Simulation summary

With r2SCAN + Boltzmann transport, we obtain for cubic PtAg3 (Pm-3m) (remark: this method missed its lab check) an electron mean free path at 295 K, as ρλ over the phonon-limited resistivity of 40.7 nm and a current-weighted electron mean free path at 295 K of 43.9 nm.